First-principles data

[transition-state theory on CCSD(T)//ωB97M-V] gas-phase reaction Zr(NMe2)3(StBu) → Zr(NMe2)3(SH) + Me2C=CH2 (remark: not checked against measurements): log10 of the high-pressure-limit rate constant in s⁻¹ at 200 °C = -12.3, log10 of the high-pressure-limit rate constant in s⁻¹ at 300 °C = -7.7, log10 of the high-pressure-limit rate constant in s⁻¹ at 400 °C = -4.4
[transition-state theory on ωB97M(2)//PBE0-D3(BJ)] the gas-phase reaction GeCl3(NiPr2) → GeCl3(NHiPr) + propene (remark: not checked against measurements): log10 of the high-pressure-limit rate constant in s⁻¹ at 200 °C = -17.4, log10 of the high-pressure-limit rate constant in s⁻¹ at 300 °C = -12.0, log10 of the high-pressure-limit rate constant in s⁻¹ at 400 °C = -8.1
[transition-state theory on CCSD(T)//PBE0-D3(BJ)] gas-phase reaction Se(NEtMe)2 → SeH(NEtMe) + MeN=CHMe (remark: not checked against measurements): log10 of the high-pressure-limit rate constant in s⁻¹ at 200 °C = -6.7, log10 of the high-pressure-limit rate constant in s⁻¹ at 300 °C = -3.1, log10 of the high-pressure-limit rate constant in s⁻¹ at 400 °C = -0.6
[transition-state theory on PBE0-D3(BJ)//ωB97M-V] gas-phase reaction BMe2(nPr) → BHMe2 + propene (remark: not checked against measurements; the saddle lies below the separated products): log10 of the high-pressure-limit rate constant in s⁻¹ at 200 °C = -2.1, log10 of the high-pressure-limit rate constant in s⁻¹ at 300 °C = 0.4, log10 of the high-pressure-limit rate constant in s⁻¹ at 400 °C = 2.3
[transition-state theory on ωB97M-V//PBE0-D3(BJ)] the gas-phase reaction Sn(NEtMe)4 → Sn(NHMe)(NEtMe)3 + C2H4 (remark: not checked against measurements): log10 of the high-pressure-limit rate constant in s⁻¹ at 200 °C = -16.2, log10 of the high-pressure-limit rate constant in s⁻¹ at 300 °C = -11.0, log10 of the high-pressure-limit rate constant in s⁻¹ at 400 °C = -7.4
[transition-state theory on r²SCAN-D4//PBE0-D3(BJ)] gas-phase reaction Nb(NtBu)(NEt2)3 → Nb(NtBu)(NHEt)(NEt2)2 + C2H4 (remark: not checked against measurements): log10 of the high-pressure-limit rate constant in s⁻¹ at 200 °C = -15.7, log10 of the high-pressure-limit rate constant in s⁻¹ at 300 °C = -10.6, log10 of the high-pressure-limit rate constant in s⁻¹ at 400 °C = -7.0
[transition-state theory on PBE0-D3(BJ)] gas-phase reaction Al(NEtMe)3 → AlH(NEtMe)2 + MeN=CHMe (remark: not checked against measurements; the saddle lies below the separated products): log10 of the high-pressure-limit rate constant in s⁻¹ at 200 °C = -3.6, log10 of the high-pressure-limit rate constant in s⁻¹ at 300 °C = -0.7, log10 of the high-pressure-limit rate constant in s⁻¹ at 400 °C = 1.3
[transition-state theory on ωB97M-V//PBE0-D3(BJ)] gas-phase reaction Ga(tBu)3 → GaH(tBu)2 + Me2C=CH2 (remark: not checked against measurements): log10 of the high-pressure-limit rate constant in s⁻¹ at 200 °C = -2.9, log10 of the high-pressure-limit rate constant in s⁻¹ at 300 °C = 0.0, log10 of the high-pressure-limit rate constant in s⁻¹ at 400 °C = 2.0
[transition-state theory on ωB97M(2)//PBE0-D3(BJ)] gas-phase reaction BiH2(NHtBu) → BiH + tBuNH2 (remark: not checked against measurements; the products need a change of spin): log10 of the high-pressure-limit rate constant in s⁻¹ at 200 °C = -2.7, log10 of the high-pressure-limit rate constant in s⁻¹ at 300 °C = 0.1, log10 of the high-pressure-limit rate constant in s⁻¹ at 400 °C = 2.1
[transition-state theory on ωB97M(2)//PBE0-D3(BJ)] gas-phase reaction GeEtCl3 → GeHCl3 + C2H4 (remark: not checked against measurements): log10 of the high-pressure-limit rate constant in s⁻¹ at 200 °C = -28.4, log10 of the high-pressure-limit rate constant in s⁻¹ at 300 °C = -21.2, log10 of the high-pressure-limit rate constant in s⁻¹ at 400 °C = -16.1
[transition-state theory on ωB97M(2)//PBE0-D3(BJ)] gas-phase reaction Pb(OMe)4 → PbH(OMe)3 + HCHO (remark: not checked against measurements): log10 of the high-pressure-limit rate constant in s⁻¹ at 200 °C = -8.5, log10 of the high-pressure-limit rate constant in s⁻¹ at 300 °C = -4.7, log10 of the high-pressure-limit rate constant in s⁻¹ at 400 °C = -2.0
[transition-state theory on ωB97M(2)//PBE0-D3(BJ)] gas-phase reaction La(NMe2)3 → LaH(NMe2)2 + MeN=CH2 (remark: not checked against measurements; the saddle lies below the separated products): log10 of the high-pressure-limit rate constant in s⁻¹ at 200 °C = -1.7, log10 of the high-pressure-limit rate constant in s⁻¹ at 300 °C = 2.1, log10 of the high-pressure-limit rate constant in s⁻¹ at 400 °C = 4.7
[transition-state theory on r²SCAN-D4//PBE0-D3(BJ)] the gas-phase reaction V(NiPr2)4 → V(NHiPr)(NiPr2)3 + propene (remark: not checked against measurements): log10 of the high-pressure-limit rate constant in s⁻¹ at 200 °C = -18.1, log10 of the high-pressure-limit rate constant in s⁻¹ at 300 °C = -12.6, log10 of the high-pressure-limit rate constant in s⁻¹ at 400 °C = -8.8
[transition-state theory on ωB97M(2)//PBE0-D3(BJ)] gas-phase reaction Zr(NMe2)3(NEtMe) → ZrH(NMe2)3 + MeN=CHMe (remark: not checked against measurements; the saddle lies below the separated products): log10 of the high-pressure-limit rate constant in s⁻¹ at 200 °C = -5.0, log10 of the high-pressure-limit rate constant in s⁻¹ at 300 °C = -1.9, log10 of the high-pressure-limit rate constant in s⁻¹ at 400 °C = 0.4
[transition-state theory on ωB97M(2)//PBE0-D3(BJ)] gas-phase reaction ZnCl(OiPr) → ZnHCl + Me2CO (remark: not checked against measurements): log10 of the high-pressure-limit rate constant in s⁻¹ at 200 °C = -2.2, log10 of the high-pressure-limit rate constant in s⁻¹ at 300 °C = 0.6, log10 of the high-pressure-limit rate constant in s⁻¹ at 400 °C = 2.5
[transition-state theory on PBE0-D3(BJ)] gas-phase reaction TeH(iBu) → Te + isobutane (remark: not checked against measurements; the products need a change of spin): log10 of the high-pressure-limit rate constant in s⁻¹ at 200 °C = -4.3, log10 of the high-pressure-limit rate constant in s⁻¹ at 300 °C = -1.3, log10 of the high-pressure-limit rate constant in s⁻¹ at 400 °C = 0.9